Calculated properties

| Crystal | Space group | System | Theory | Computed bandgap energy [eV] | expt. |
|---|---|---|---|---|---|
| PtNiSi2 | Pmn21 | +1.6% biaxial strain in the (100) plane, other dimensions held | AM05 | 0.00 | - |
| InPO3 | R3m | - | optB88-vdW | 0.90 | - |
| ReTe<sub>4</sub>Ti | No. 187 | under an applied pressure of 4 GPa | r2SCAN | 0.00 | - |
| AlAs<sub>3</sub>Ga<sub>2</sub> | No. 44 | +4.5% (001) biaxial strain, out-of-plane dimension fixed | HSE06@PBE | 0.72 | - |
| NaLaHf2O6 | Amm2 | - | PBEsol | 3.66 | - |
| cubic perovskite CaMoO3 | Pm-3m | at 6 GPa | PW91 | 0.00 | - |
| anatase-type O<sub>2</sub>Zr | No. 141 | -3% (110) biaxial strain, out-of-plane dimension fixed | HSE06 | 5.66 | O2Zr (phase not stated): band gap 5.8 eV (gate oxide) |
| PtS<sub>7</sub>SeSn<sub>3</sub> | No. 160 | uniaxial strain ∥ [0001]: +1%, transverse dimensions constant | HSE06@PBE | 1.52 | - |
| Hg<sub>2</sub>S<sub>3</sub>SeZn<sub>2</sub> | No. 156 | fixed Cd<sub>2</sub>Zn<sub>2</sub>S<sub>3</sub>Se cell | HSE06+D3(BJ) | 0.84 | - |
| ZrCoAs | F-43m | - | HSE03 | 1.65 | - |
| ordered WS<sub>0.25</sub>Se<sub>1.75</sub> | No. 156 | (0001) in-plane biaxial strain of -1.2% | PBE+D3(BJ) | 0.76 | - |
| Co2Cu | P-3m1 | -1% biaxial strain in the (0001) plane | PBEsol | 0.00 | - |